DFT results

DFT-LDA predicts that hexagonal YSH (space group P-6m2, #187) has a theoretical electronic band gap of 1.38 eV.